Calculated properties

With DFT-PBEsol, we obtain for molybdenum dinitride in P6_3/mmc, #194 a cell parameter a of 2.892 Å and a lattice constant c of 7.712 Å. With r2SCAN+D3(BJ)-ATM, we obtain for a sheet of Zr2S2SeTe in Pm (3 layers) a CBM depth below vacuum of 5.1 eV. With DFT-r2SCAN, we obtain for a substitutional La impurity at the Th site (LaTh) in FeB-type thorium monosilicide (sublattice concentration 1/16) an average DOS within approximately ±0.4 eV of the Fermi level of 0.672 states/eV per atom. With PET-OMAD-S (machine-learned potential), we obtain for S6SeSn4Te in R3m, #160 a Hill shear modulus of 24.48 GPa, a Young's modulus (Voigt–Reuss–Hill average) of 60.07 GPa, a highest Γ-point phonon frequency of the simulation cell of 295.8 cm⁻¹ and an enthalpy of mixing ΔH_mix from the R-3m end members Sn2S3Se and Sn2S3Te of 1.760 meV per atom. Calculations on a two-dimensional crystal of O1-cobalt dioxide in P-3m1, #164 (layer count 4) with LDA (VWN) yield a total magnetic moment per atom of 0.2 μ_B/atom. Calculations on a substitutional Bi impurity at the Sn site (BiSn) in Ge5Si2Sn in P3m1, #156 (sublattice concentration 1/4) with DFT-PBE yield an energy of substitution of 0.9 eV. Calculations on CdMg2O6Zn3 in R3, #146 with DFT (LDA) (remark: doubtful) yield a hole conductivity effective mass (directional harmonic mean) of 0.632 mₑ. With DFT-PBE, we obtain for copper chromium diselenide(11-20) surface in R3m, #160 (5.5 Å slab) an average DOS within approximately ±0.2 eV of the Fermi level of 0.407 states/eV per atom, a spin polarization P close to the Fermi level of 100 % and a highest spin moment of any atom of 3.515 Bohr magnetons. Calculations on a thin (100)-oriented layer of GePt2Si (t_film ≈ 7 Å, surface ∥ parent {110}_tet) with DFT-PBE yield a vacuum work function of 4.8 eV. Calculations on a two-dimensional crystal of MoSeTe in R3m, #160 (layer count 2) with PBE+D3(BJ) yield a cleaving energy of 0.6 J m⁻². Calculations on neutral W on the Mo site (WMo) in MoS4W in P-6m2, #187 (24 atoms per supercell, pure elements as reference) with DFT-PBEsol (remark: doubtful: it includes the strain energy of another functional's geometry) yield a formation enthalpy of 0.1 eV. With PBE+D3(BJ), we obtain for a two-dimensional crystal of NbOSe in P6_3mc, #186 (layer count 2) an avg. NN distance rNN of 2.261 Å, a vertical distance between the top and bottom atoms of 8.476 Å and an average spacing between adjacent layers of 5.657 Å. Calculations on cubic thallium iodide(110) surface (14.9 Å slab) with DFT-PBEsol yield a specific surface energy of 0.1 J m⁻². Calculations on a (110) film of Cd2As2O7 (about 11 Å thick) with PBE0@PBE yield a CBM depth below vacuum of 4.5 eV. With PBE0, we obtain for CdS4TeZn4 in Cm, #8 a calculated max. energy gap near EF of 1.655 eV and a calculated electronic gap between occupied and empty levels of 1.655 eV. Calculations on the neutral Al self-interstitial (Al_i) in aluminum sulfide in R-3c, #167 (aluminum-rich, 30 atoms/cell) with optB86b-vdW (remark: doubtful: it includes the strain energy of another functional's geometry) yield a formation enthalpy of 3.4 eV. Calculations on a two-dimensional crystal of GaInSe2 in R3m, #160 (layer count 3) with DFT-HSE06 (remark: doubtful) yield a CBM depth below vacuum of 4.5 eV. With vdW-DF-C09, we obtain for Bi substituting for Te in Mo2S2SeTe in P3m1 (1 in 4) a calculated electronic gap between occupied and empty levels of 0.000 eV. With DFT-PBE, we obtain for a thin (0001)-oriented layer of lead (~15 Å thick, outermost Pb replaced by Sn) (remark: doubtful) a vertical distance between the top and bottom atoms of 11.38 Å. With DFT-PBEsol, we obtain for a neutral Zn vacancy (site 4 of 4) in MgZn4O5 in R3m (30-atom cell) (remark: doubtful: the moment doesn't fit the electron count, so bands are partly filled on this k-mesh) a calculated max. energy gap near EF of 1.024 eV and a calculated electronic gap between occupied and empty levels of 0.000 eV. When Zn0.8Mg0.2O (alloy, wurtzite, P63mc) is measured, the optical gap is 3.75 eV (film, 300 K, nominal composition, Mg fraction 0.1725 by EDX, Tauc plot of absorption). With r2SCAN+rVV10, we obtain for a substitutional Ta impurity at the Hf site (TaHf) in HfNbS4 in P-3m1, #164 (sublattice concentration 1/4) (remark: doubtful) an average DOS within approximately ±0.4 eV of the Fermi level of 0.413 states/eV per atom. Calculations on Al2As3Ga(100) surface in Imm2, #44 (4.0 Å slab) with DFT-PBEsol yield an ionization potential (IP) of 5.5 eV. With DFT-PBEsol, we obtain for MoSi6W2(001) surface in C222, #21 (13.3 Å slab) a vacuum work function of 4.2 eV. With DFT-PBE, we obtain for rock-salt titanium nitride(110) surface (4.5 Å slab) a vacuum work function of 3.2 eV. In the lab, TiN (Fm-3m) shows a work function of 3.74 eV (approximate value).